Simulation summary

Task: estimate the r²SCAN+rVV10 result for Sn6SeS5 (C2/m).
Answer: theoretical density 5.37 g cm⁻³